Simulation summary

non-crystalline In–Ga–Zn oxide with [In]:[Ga]:[Zn] = 5:1:3, O atom (neighbours Zn at 1.93 Å (which has 3 O), In at 2.07 Å (4 O), In at 2.10 Å (6 O); 2.83 Å from the defect) at an O vacancy holding one H (charge -1; as H on metal; the missing O was bonded to 3 In and 1 Zn; nearest metals In at 1.9 Å, Zn at 2.3 Å, In at 2.3 Å, In at 2.5 Å and In at 3.7 Å); HSE06 on r2SCAN geometries (remark: such values missed their lab check; a learned potential made the glass; it may ionize in a larger cell; metals trap two of the electrons, and in HSE06 such forms are almost never as stable as charge +1; the sign means little, as η is near 1); C_Q (e²qQ/h) of ¹⁷O -3.84 MHz; quadrupole asymmetry parameter η 0.89
non-crystalline In–Ga–Zn oxide with [In]:[Ga]:[Zn] = 2:1:1, O atom (bonded to 2 In and 2 Zn; 3.03 Å from the defect) at an O vacancy (charge 0; the missing O was bonded to 2 In and 1 Ga; nearest metals Ga at 1.6 Å, In at 1.9 Å, In at 2.6 Å, Zn at 2.7 Å and Zn at 2.9 Å); HSE06 on r2SCAN geometries (remark: such values missed their lab check; a learned potential made the glass); C_Q (e²qQ/h) of ¹⁷O 1.93 MHz